{"formula": "O vacancy next to 2 N incorporated in place of 2 O near the interface of an amorphous SiO2 film on amorphous InGaZnO4 in model 2", "case": "6.6 Å into the amorphous InGaZnO4 from interface 1", "xc": "TASK", "remark": "one site in one model; shallow levels aren't counted; the defect moves or rebonds away from this site; includes a wider rearrangement of the stack", "energetically favored charge state with the Fermi level at the top of the valence band of amorphous InGaZnO4 [e]": 4, "equilibrium defect charge in the n-type limit, E_F = E_C of amorphous InGaZnO4 [e]": 0.00}
{"formula": "V_O + S near the interface of a-Al2O3 on a-InGaZnO4", "case": "1.2 Å into the amorphous Al2O3 from interface 1", "xc": "TASK", "remark": "one site in one model; shallow levels aren't counted", "energetically favored charge state with the Fermi level at the top of the valence band of amorphous InGaZnO4 [e]": 2, "equilibrium defect charge in the n-type limit, E_F = E_C of amorphous InGaZnO4 [e]": 0.00}